DFT results

compound	symmetry	system	functional	remark	substitutional energy [eV]
Mg$_5$Au$_3$	P6$_3$/mcm	substitutional Li impurity at the Mg site (LiMg) (8-fold site), 1 out of 20	DFT-LDA	doubtful: it includes the strain energy of another functional's geometry	-0.07